Simulation summary

gamma-dinickel orthosilicate, -0.5% axial strain in the [111] direction | r²SCANh | total magnetic moment per atom: 0.57 μB per atom
MgPd3Cu2 (P-3m1), under biaxial strain of +1.5% in the (10-10) plane | PET-OMAD-S (machine-learned potential) | strain energy per atom: 3.814 meV/atom | mean in-plane normal stress in the tension-positive convention: 2.921 GPa
ReCoIn (I4mm), cell parameters taken from MnCoIn | PBEsol+DMFT | maximum dynamically screened moment of a d shell in the paramagnetic state: 0.338 Bohr magnetons | maximum equal-time d-shell moment: 1.486 Bohr magnetons | quasiparticle mass enhancement 1/Z: 1.324
Co2NiGa (P4/mmm) | DFT-LDA | total magnetic moment per atom: 0.67 μB per atom
PtCu3Al6 (P3m1) | PET-OMat-S (machine-learned potential) | volume per atom: 15.3 Å³/atom
CoAg4Al3 (R3m), nonmagnetic calculation | r2SCAN meta-GGA | density of states within about 0.4 eV of the Fermi energy: 0.447 states/eV per atom | ΔE vs. the FM-initialized calculation: 125.3 meV per Co atom
BaPbCl4 (P4/mmm) | GW (G0W0 from HSE06) | theoretical lowest direct bandgap: 5.670 eV
VTi2Si2C5 (P3m1), under biaxial strain of +1.5% in the (11-20) plane | MACE-MPA-0 (machine-learned potential) | strain energy per atom: 4.090 meV/atom | mean in-plane normal stress in the tension-positive convention: 3.673 GPa
Zn2CrAl3O8 (R-3m) | r2SCAN meta-GGA (remark: doubtful) | harmonic mean of the directional hole effective masses: 4.771 mₑ
TiNiAl6 (C2), -2.4% axial strain in the [100] direction | DFT-LDA | density of states within about 0.4 eV of the Fermi energy: 0.404 states/eV per atom
Lu3CuO6 (P-1), -1.5% axial strain in the [010] direction | MACE-MPA-0 (machine-learned potential) | volume per atom: 12.3 Å³/atom
S (P21/c) | r²SCAN+D3(BJ) | d_max from S to its first coordination shell: 2.199 Å
InGaAlSb3 (Pm) | DFT (PBEsol) | density of states within about 0.4 eV of the Fermi energy: 0.473 states/eV per atom | E − E(I4mm ordering): -0.778 meV/atom
CrCu5 (P4/mmm) | DFT (PBEsol) (remark: not the ground state; doubtful) | density of states within about 0.2 eV of the Fermi energy: 0.543 states/eV per atom
monoclinic disilver carbonate | DFT (PBEsol) | effective mass of electrons: 0.78 mₑ
YTaN2O (P4mm) | DFT-LDA (remark: doubtful: it relaxed to a cell whose proportions differ from the given one's by over 8%) | lowest zone-centre optic mode frequency (negative when imaginary): 98.22 cm⁻¹
LaRu2In2B (P4/mmm) | DFT (PBEsol) | volume per atom: 18.3 Å³/atom
FeRh2Zn (P4/mmm) | WC | orbital contribution to the magnetic moment of the most magnetic element: 0.080 Bohr magnetons
BiAs2Te3 (P-3m1) | PBEsol+D3(BJ) | volume per atom: 27.5 Å³/atom
magnesium telluride (R3m) | DFT (PBEsol) | incompressibility: 36 GPa
CsCl-type RhGa | r2SCAN meta-GGA | density of states within about 0.2 eV of the Fermi energy: 0.384 states/eV per atom | Fermi-surface average of v_F: 4.720 10⁵ m/s
C5H5NO3S (P21/c), at 1.5 GPa | HSE03 | theoretical bandgap energy: 4.03 eV
Pt3ZnPbSb (Amm2) | r2SCAN meta-GGA | volume per atom: 19.8 Å³/atom
SnHg4SeTe4 (I4/mmm) | DFT (PBEsol) | density of states within about 0.2 eV of the Fermi energy: 0.454 states/eV per atom
LaPt4CuGa2 (C2/m), under biaxial strain of -0.75% in the (001) plane | DFT (PBEsol) (remark: doubtful: it relaxed to a cell whose proportions differ from the given one's by over 8%) | density of states within about 0.2 eV of the Fermi energy: 0.411 states/eV per atom | strain energy per atom: 1.803 meV/atom | mean in-plane normal stress in the tension-positive convention: -2.135 GPa
Ti5Ni3Pd3Al (Imm2), under 12 GPa pressure | rSCAN | density of states within about 0.4 eV of the Fermi energy: 0.989 states/eV per atom
Heusler FeCo2Ga | WC | density of states within about 0.2 eV of the Fermi energy: 0.279 states/eV per atom | Fermi-surface average of v_F: 6.047 10⁵ m/s | degree of spin polarisation around E_F: 57.23 % | max. atomic spin moment m_s: 2.745 Bohr magnetons
InGa2Se4 (P-42m) | BEEF-vdW | ΔH_f: -0.49 eV/atom
La5P4As (Immm) | SevenNet-0 (machine-learned potential) | volume per atom: 28.1 Å³/atom
ordered CoNiSn0.5Si0.5 (Pmc2_1) | r2SCAN meta-GGA | total magnetic moment per atom: 0.43 μB per atom
Pb2SnS3 (Amm2) | r2SCAN meta-GGA | cell length a: 12.61 Å | lattice constant b: 4.139 Å | c: 11.90 Å | mass density: 6.727 g/cm3 | mean nearest-neighbour (NN) spacing: 2.648 Å
OsO2F4 (P6_1), under biaxial strain of +0.5% in the (0001) plane | r²SCAN+D3(BJ) | volume per atom: 13.6 Å³/atom